| compound | space group | system | theory | result | lab value |
|---|---|---|---|---|---|
| CaAu₆P₂ | I4/mmm | - | r2SCAN+rVV10 | crystallographic density Dx 13.25 g/cm3; ΔE vs. competing phases 107 meV/atom; cohesive energy per atom 3.83 eV atom⁻¹; electronic density of states at the Fermi level N(EF) 0.30 per eV per atom | - |
| LaSbO₃ | P2₁/c | - | r2SCAN | crystallographic density Dx 5.51 g/cm3; ΔE vs. competing phases 40 meV/atom; cohesive energy per atom 5.61 eV atom⁻¹ | - |
| 2H-niobium(IV) sulfide | - | non-spin-polarized | r2SCAN | crystallographic density Dx 4.29 g/cm3; electronic density of states at the Fermi level N(EF) 0.936 per eV per atom | NbS2 (hexagonal, P63/mmc): density = 4.41 g/cm³ |
| Tl₂BaI₄ | I4/mmm | - | r2SCAN+rVV10 | crystallographic density Dx 6.12 g/cm3; ΔE vs. competing phases 78 meV/atom; cohesive energy per atom 3.05 eV atom⁻¹ | - |